- C11b NbSi2 (I4/mmm), (100) slab, 6.6 Å film: PBE theoretical bandgap energy 0.00 eV; vs experimental value: bulk NbSi2 (P6222): band gap = 0 eV (a metal, no gap)
- CdZnSeTe (P3m1): HSEsol theoretical bandgap energy 0.70 eV